With ωB97X-D3(BJ), we obtain for gaseous MnCp(CO)(CNMe)⁻ (doublet, anion of: carbonyl(cyclopentadienyl)(methyl isocyanide)manganese) a Mn partial atomic charge (Hirshfeld) of -0.01 e, a Hirshfeld partial charge on the cyclopentadienyl (Cp) ligand of -0.31 e, a Hirshfeld charge on the CO ligand of -0.31 e, a HPA charge on the MeNC ligand of -0.38 e, a spin population (Hirshfeld) of the manganese atom of 1.48 and a Hirshfeld α − β electron population of the cyclopentadienyl ligand of 0.05.
Calculations on gaseous Mn(NH2)(CO)3 (name: amidotricarbonylmanganese) with ωB97X-D3(BJ) yield a Mn partial atomic charge (Hirshfeld) of 0.16 e, a sum of Hirshfeld atomic charges in the amido ligand of -0.10 e, a least positive Hirshfeld partial charge among the CO ligands of -0.03 e and a most positive Hirshfeld charge on a single CO ligand of 0.00 e.